Relaxed structures from a DFT study of the gas-phase ligand exchange Ni(Me-amd)2 + AlH3 → NiH(Me-amd) + AlH2(Me-amd); Me-amd: N,N'-dimethylacetamidinate

They can include metastable forms and fragments. Learned potentials proposed many of the starting structures.

A free molecule (8 C, 18 H, 4 N and 1 Ni atoms, singlet), relaxed in ωB97X-D3(BJ):
31
pbc="F F F"
Ni -0.002 -0.001 0.006
C -2.454 0.117 1.938
H -3.039 -0.761 1.602
H -1.863 -0.195 2.811
H -3.165 0.886 2.288
N -1.563 0.627 0.925
C -1.98 1.167 -0.212
C -3.403 1.513 -0.554
H -3.834 0.72 -1.186
H -3.447 2.452 -1.124
H -4.023 1.612 0.346
N -0.954 1.287 -1.046
C -1.122 1.553 -2.454
H -1.617 0.725 -2.996
H -1.71 2.471 -2.631
H -0.135 1.706 -2.913
C 2.459 -0.095 -1.907
H 3.201 -0.846 -2.235
H 1.886 0.205 -2.796
H 3.014 0.795 -1.553
N 1.556 -0.629 -0.917
C 1.978 -1.169 0.22
C 3.412 -1.504 0.524
H 3.497 -2.174 1.389
H 3.969 -0.579 0.745
H 3.89 -1.98 -0.345
N 0.956 -1.288 1.057
C 1.105 -1.587 2.461
H 1.654 -2.531 2.626
H 0.109 -1.712 2.908
H 1.624 -0.788 3.024

A free molecule (8 C, 18 H, 4 N and 1 Ni atoms, triplet), relaxed in ωB97X-D3(BJ):
31
pbc="F F F"
Ni 0.007 0.026 0.007
C -3.043 0.25 1.047
H -3.397 1.123 1.628
H -3.337 0.413 0
H -3.599 -0.636 1.41
N -1.613 0.078 1.11
C -0.963 -0.15 2.263
C -1.68 -0.249 3.584
H -0.988 -0.417 4.419
H -2.247 0.676 3.773
H -2.407 -1.075 3.554
N 0.331 -0.274 2.079
C 1.27 -0.531 3.144
H 2.285 -0.574 2.721
H 1.274 0.262 3.916
H 1.09 -1.496 3.654
C -1.223 0.569 -3.153
H -1.002 1.508 -3.696
H -1.229 -0.25 -3.898
H -2.245 0.656 -2.755
N -0.31 0.326 -2.063
C 0.982 0.166 -2.25
C 1.638 0.223 -3.605
H 2.727 0.115 -3.546
H 1.238 -0.579 -4.246
H 1.402 1.179 -4.097
N 1.63 -0.058 -1.096
C 3.054 -0.273 -1.01
H 3.391 -1.164 -1.573
H 3.321 -0.436 0.044
H 3.643 0.593 -1.366

A free molecule (4 C, 10 H, 2 N and 1 Ni atoms, triplet), relaxed in ωB97X-D3(BJ):
17
pbc="F F F"
Ni 1.917 0.065 1.322
C -0.538 -2.062 1.18
H -1.592 -1.903 1.472
H -0.534 -2.675 0.258
H -0.068 -2.661 1.973
N 0.183 -0.819 1.034
C -0.145 0.09 0.106
C -1.319 -0.078 -0.82
H -2.216 -0.364 -0.251
H -1.53 0.838 -1.385
H -1.11 -0.891 -1.534
N 0.699 1.103 0.087
C 0.696 2.134 -0.925
H 1.529 2.824 -0.731
H 0.831 1.734 -1.947
H -0.234 2.732 -0.912
H 3.433 -0.067 1.071

A free molecule (4 C, 10 H, 2 N and 1 Ni atoms, singlet), relaxed in ωB97X-D3(BJ):
17
pbc="F F F"
Ni 0.043 -1.047 2.011
C -1.785 1.231 0.918
H -2.587 0.772 0.309
H -2.178 1.371 1.935
H -1.574 2.233 0.501
N -0.597 0.421 0.988
C 0.167 0.098 -0.05
C -0.001 0.703 -1.417
H -0.903 0.288 -1.894
H 0.861 0.497 -2.063
H -0.139 1.791 -1.338
N 1.04 -0.838 0.286
C 1.925 -1.471 -0.665
H 2.602 -0.747 -1.155
H 2.562 -2.196 -0.137
H 1.388 -2.022 -1.46
H -0.822 -1.083 3.231

The products' complex (1 Al, 8 C, 21 H, 4 N and 1 Ni atoms, singlet), relaxed in ωB97X-D3(BJ):
35
pbc="F F F"
Ni -1.176 -0.574 -0.16
C 0.069 -3.02 -0.919
H -0.784 -3.275 -0.28
H -0.155 -3.399 -1.931
H 0.951 -3.554 -0.527
N 0.242 -1.57 -0.902
C 1.306 -1.021 -1.439
C 2.356 -1.861 -2.134
H 2.079 -2.916 -2.2
H 2.519 -1.486 -3.154
H 3.318 -1.785 -1.604
N 1.502 0.31 -1.387
C 2.678 0.87 -2.05
H 2.666 0.707 -3.141
H 3.626 0.469 -1.653
H 2.694 1.956 -1.878
C 0.885 0.539 2.024
H 0.638 -0.272 2.73
H 1.776 0.231 1.459
H 1.15 1.446 2.594
N -0.2 0.779 1.075
C -1.468 1.048 1.58
C -1.653 1.813 2.857
H -1.274 1.219 3.702
H -1.071 2.746 2.818
H -2.707 2.049 3.047
N -2.371 0.535 0.82
C -3.801 0.699 0.917
H -4.098 1.463 1.651
H -4.263 -0.262 1.191
H -4.191 0.987 -0.07
Al 0.392 1.623 -0.566
H -0.884 2.047 -1.428
H 1.396 2.796 -0.109
H -2.148 -1.334 -0.933

An intermediate (1 Al, 8 C, 21 H, 4 N and 1 Ni atoms, singlet), relaxed in ωB97X-D3(BJ):
35
pbc="F F F"
Ni 0.206 0.976 0.229
C -0.899 0.612 -2.644
H -1.374 1.211 -3.441
H 0.029 0.197 -3.06
H -1.568 -0.235 -2.403
N -0.578 1.427 -1.49
C -1.544 1.999 -0.775
C -2.987 2.084 -1.179
H -3.099 2.133 -2.269
H -3.473 2.959 -0.726
H -3.508 1.181 -0.817
N -1.069 2.361 0.413
C -1.945 2.72 1.508
H -2.53 3.626 1.272
H -2.649 1.911 1.777
H -1.332 2.942 2.392
C 2.312 0.06 -1.429
H 3.375 0.13 -1.144
H 2.227 -0.623 -2.291
H 1.99 1.056 -1.761
N 1.469 -0.341 -0.307
C 1.657 -1.495 0.293
C 2.693 -2.485 -0.188
H 2.231 -3.471 -0.339
H 3.475 -2.606 0.577
H 3.17 -2.179 -1.124
N 0.927 -1.812 1.37
C 1.132 -3.083 2.05
H 0.862 -3.949 1.421
H 0.491 -3.111 2.943
H 2.172 -3.22 2.393
Al -0.331 -0.58 2.06
H -1.749 -0.638 1.304
H -0.347 -0.642 3.655
H 0.566 0.887 1.727

The reactants' complex (1 Al, 8 C, 21 H, 4 N and 1 Ni atoms, singlet), relaxed in ωB97X-D3(BJ):
35
pbc="F F F"
Ni -0.034 0.359 0.25
C -2.494 0.479 2.09
H -3.029 -0.402 1.689
H -1.935 0.155 2.98
H -3.246 1.213 2.429
N -1.571 1.062 1.141
C -1.977 1.515 -0.043
C -3.409 1.707 -0.449
H -3.786 0.762 -0.874
H -3.503 2.486 -1.217
H -4.037 1.971 0.412
N -0.932 1.644 -0.851
C -1.09 1.774 -2.285
H -1.602 0.907 -2.739
H -1.647 2.69 -2.547
H -0.097 1.849 -2.749
C 2.576 0.319 -1.453
H 3.354 -0.365 -1.832
H 2.083 0.77 -2.323
H 3.056 1.123 -0.87
N 1.565 -0.387 -0.666
C 1.952 -0.935 0.558
C 3.321 -1.503 0.77
H 3.427 -1.976 1.753
H 4.073 -0.704 0.681
H 3.519 -2.247 -0.015
N 0.968 -0.863 1.383
C 0.898 -1.398 2.72
H 1.789 -1.981 2.998
H 0.015 -2.05 2.803
H 0.776 -0.573 3.438
Al 0.42 -1.679 -1.674
H -1.039 -1.454 -1
H 1.084 -3.107 -1.324
H 0.553 -1.162 -3.188
